Formula  Space group  System  Theory  Remark  Result
gallium(III) nitride (GaN)  -  complex formed by a Ga vacancy and Sc at the Ga position ($\mathrm{V_{Ga}}$–$\mathrm{Sc_{Ga}}$), net spin 3 μB at charge 0 and 2 μB at charge -1  HISS + one-dimensional multiphonon theory with HSE06 coupling  the spin is unsure; from an extrapolated curve; other routes probably dominate; such values missed their lab check badly, and real capture can be far faster  direct MPE hole capture cross section at 300 K (initial charge -1) 3.4e-18 cm²
CuAu-I ordered InGaAs2  P-4m2  Ga on As's site, net spin 0 μB at charge 0 and 1 μB at charge -1  HISS + one-dimensional multiphonon theory with HSE06 coupling  other routes probably dominate; depends on where the coupling is taken; such values missed their lab check badly, and real capture can be far faster  electron capture cross section by direct multiphonon emission at 300 K for the defect in charge state 0 1.1e-23 cm²
α-Al2O3  R-3c  Hf on Al's site, net spin 0 μB at charge -1 and 1 μB at charge -2  HSE06 + one-dimensional multiphonon theory  depends on where the coupling is taken; such values missed their lab check badly, and real capture can be far faster  electron capture cross section by direct multiphonon emission at 300 K for the defect in charge state -1 2.2e-22 cm²; electron capture cross section by direct multiphonon emission at 450 K for the defect in charge state -1 3.4e-21 cm²; direct multiphonon electron capture coefficient at 300 K for the defect in charge state -1 4.1e-15 cm³/s; activation energy of the electron capture cross-section near 300 K, charge state -1 0.19 eV
m-hafnia  -  Hf vacancy ($\mathrm{V_{Hf}}$), net spin 1 μB at charge -1 and 0 μB at charge -2, in a metastable form at charge -1  r2SCAN + one-dimensional multiphonon theory with HSE06 coupling  one charge is never the lowest (negative U); the host also self-traps holes; from an extrapolated curve; near or past the s-wave limit, so it only shows fast capture; depends on where the coupling is taken; such values missed their lab check badly, and real capture can be far faster  direct MPE hole capture cross section at 300 K (initial charge -2) 7.8e-13 cm²
InGaZnO4  P2/m  Sn on Ga's site next to a vacancy of O, with its cations ordered, on the O site with 2 Ga + 2 Zn neighbours at a mean 1.99 Å, net spin 0 μB at charge +3 and 1 μB at charge +2, in a metastable form at charge +3  r2SCAN + one-dimensional multiphonon theory with HSE06 coupling  one charge is never the lowest (negative U); the pair isn't bound at some charges; one charge would lose its carrier to a band; the carrier changes its orbital on the way; from an extrapolated curve; near or past the s-wave limit, so it only shows fast capture; such values missed their lab check badly, and real capture can be far faster  electron capture cross section by direct multiphonon emission at 300 K for the defect in charge state +3 9.3e-13 cm²
monoclinic ZrO2  P21/c  In on Zr's site, net spin 2 μB at charge +1 and 1 μB at charge 0  HSE06 + one-dimensional multiphonon theory  the same atoms are lower as another defect; the host also self-traps holes; from an extrapolated curve; near or past the s-wave limit, so it only shows fast capture; such values missed their lab check badly, and real capture can be far faster  direct MPE hole capture cross section at 300 K (initial charge 0) 2.1e-15 cm²; direct MPE hole capture cross section at 150 K (initial charge 0) 9.3e-16 cm²; direct MPE hole capture cross section at 450 K (initial charge 0) 3.3e-15 cm²; C$_{p}$ (300 K, direct multiphonon capture, defect charge q = 0 before capture) 1.3e-08 cm³/s; local Arrhenius activation energy of the cross-section for capturing a hole at charge 0, near 300 K 0.03 eV
diamond cubic Si  Fd-3m  Au on Si's site next to Te on Si's site, net spin 2 μB at charge +1 and 1 μB at charge 0  r2SCAN + one-dimensional multiphonon theory with HSE06 coupling  the spin is unsure; the carrier changes its orbital on the way; a real capture probably passes through an excited state; from an extrapolated curve; other routes probably dominate; such values missed their lab check badly, and real capture can be far faster  electron capture cross section by direct multiphonon emission at 300 K for the defect in charge state +1 3.4e-19 cm²
alpha-quartz silicon dioxide  P3$_{2}$21, no. 154  complex formed by H at an interstitial site and Ga at the Si position ($\mathrm{H_{i}}$–$\mathrm{Ga_{Si}}$), net spin 1 μB at charge +1 and 0 μB at charge 0  HSE06 + one-dimensional multiphonon theory  from an extrapolated curve; such values missed their lab check badly, and real capture can be far faster  direct MPE hole capture cross section at 300 K (initial charge 0) 7.8e-17 cm²; direct MPE hole capture cross section at 150 K (initial charge 0) 2.1e-17 cm²; direct MPE hole capture cross section at 450 K (initial charge 0) 1.9e-16 cm²; C$_{p}$ (300 K, direct multiphonon capture, defect charge q = 0 before capture) 4.5e-10 cm³/s; local Arrhenius activation energy of the cross-section for capturing a hole at charge 0, near 300 K 0.06 eV
cubic diamond (carbon)  -  substitutional Ni impurity ($\mathrm{Ni_{C}}$), net spin 1 μB at charge +1 and 2 μB at charge 0  r2SCAN + one-dimensional multiphonon theory with HSE06 coupling  the spin is unsure; the carrier changes its orbital on the way; from an extrapolated curve; other routes probably dominate; such values missed their lab check badly, and real capture can be far faster  direct MPE hole capture cross section at 300 K (initial charge 0) 4e-23 cm²
zincblende SiGe  F$\bar{4}$3m, no. 216  complex formed by a Si vacancy and B at the Ge position ($\mathrm{V_{Si}}$–$\mathrm{B_{Ge}}$), an ordered alloy, net spin 0 μB at charge +1 and 1 μB at charge 0  DD-r2SCAN + one-dimensional multiphonon theory with HSE06 coupling  the carrier changes its orbital on the way; such values missed their lab check badly, and real capture can be far faster  direct MPE hole capture cross section at 300 K (initial charge 0) 1.6e-14 cm²
zinc-blende InP  F-43m  vacancy of In, net spin 1 μB at charge -2 and 0 μB at charge -3  HISS + one-dimensional multiphonon theory with HSE06 coupling  such values missed their lab check badly, and real capture can be far faster  electron capture cross section by direct multiphonon emission at 300 K for the defect in charge state -2 1.4e-17 cm²
sinoite (disilicon dinitride oxide)  -  Al at the Si position ($\mathrm{Al_{Si}}$), net spin 2 μB at charge +1 and 1 μB at charge 0  HISS + one-dimensional multiphonon theory with HSE06 coupling  near or past the s-wave limit, so it only shows fast capture; such values missed their lab check badly, and real capture can be far faster  direct MPE hole capture cross section at 300 K (initial charge 0) 4.5e-15 cm²
monoclinic gallium(III) oxide  -  As at the O position ($\mathrm{As_{O}}$), on the O site with 3 Ga neighbours at a mean 1.87 Å, net spin 1 μB at charge +2 and 0 μB at charge +1, in a metastable form at charge +2  DD-r2SCAN + one-dimensional multiphonon theory with HSE06 coupling  one charge is never the lowest (negative U); the host also self-traps holes; from an extrapolated curve; the repulsion is overstated; such values missed their lab check badly, and real capture can be far faster  direct MPE hole capture cross section at 300 K (initial charge +1) 2.2e-21 cm²
zinc-blende GaAs  F-43m  Pt on Ga's site, net spin 2 μB at charge +1 and 3 μB at charge 0  HISS + one-dimensional multiphonon theory with HSE06 coupling  the spin is unsure; from an extrapolated curve; such values missed their lab check badly, and real capture can be far faster  direct MPE hole capture cross section at 300 K (initial charge 0) 2.2e-14 cm²
HZO (HfZrO$_{4}$)  Pc, no. 7  Mn at the Hf position ($\mathrm{Mn_{Hf}}$), net spin 4 μB at charge -1 and 5 μB at charge -2  HISS + one-dimensional multiphonon theory with HSE06 coupling  the host also self-traps holes; from an extrapolated curve; other routes probably dominate; depends on where the coupling is taken; such values missed their lab check badly, and real capture can be far faster  direct MPE hole capture cross section at 300 K (initial charge -2) 6.8e-19 cm²
beta-Si3N4  P63/m  vacancy of N next to a vacancy of Si, on the N site with 3 Si neighbours at a mean 1.73 Å, net spin 1 μB at charge 0 and 0 μB at charge -1, in a metastable form at charge -1  HSE06 + one-dimensional multiphonon theory  from an extrapolated curve; other routes probably dominate; such values missed their lab check badly, and real capture can be far faster  direct MPE hole capture cross section at 300 K (initial charge -1) 4.6e-18 cm²; direct MPE hole capture cross section at 150 K (initial charge -1) 7.3e-18 cm²; direct MPE hole capture cross section at 450 K (initial charge -1) 4.5e-18 cm²; C$_{p}$ (300 K, direct multiphonon capture, defect charge q = -1 before capture) 5.3e-11 cm³/s; local Arrhenius activation energy of the cross-section for capturing a hole at charge -1, near 300 K -0.01 eV
4H-silicon carbide  P6$_{3}$mc, no. 186  silicon–carbon divacancy ($\mathrm{V_{Si}}$–$\mathrm{V_{C}}$), on the hexagonal site of Si and the quasi-cubic site of C, net spin 2 μB at charge 0 and 1 μB at charge -1, in a metastable form at charge -1  HSE06 + one-dimensional multiphonon theory  the spin is unsure; other routes probably dominate; such values missed their lab check badly, and real capture can be far faster  direct MPE hole capture cross section at 300 K (initial charge -1) 2.4e-24 cm²; direct MPE hole capture cross section at 150 K (initial charge -1) 2e-24 cm²; direct MPE hole capture cross section at 450 K (initial charge -1) 6.6e-24 cm²; C$_{p}$ (300 K, direct multiphonon capture, defect charge q = -1 before capture) 2.2e-17 cm³/s; local Arrhenius activation energy of the cross-section for capturing a hole at charge -1, near 300 K 0.04 eV
aluminum nitride (AlN)  -  N-on-Al antisite ($\mathrm{N_{Al}}$), net spin 0 μB at charge 0 and 1 μB at charge -1, in a metastable form at charge 0  HSE06 + one-dimensional multiphonon theory  a lower electronic state was found; other routes probably dominate; depends on where the coupling is taken; such values missed their lab check badly, and real capture can be far faster  direct MPE hole capture cross section at 300 K (initial charge -1) 1.2e-16 cm²; direct MPE hole capture cross section at 150 K (initial charge -1) 1e-16 cm²; direct MPE hole capture cross section at 450 K (initial charge -1) 2.1e-16 cm²; C$_{p}$ (300 K, direct multiphonon capture, defect charge q = -1 before capture) 1.1e-09 cm³/s; local Arrhenius activation energy of the cross-section for capturing a hole at charge -1, near 300 K 0.03 eV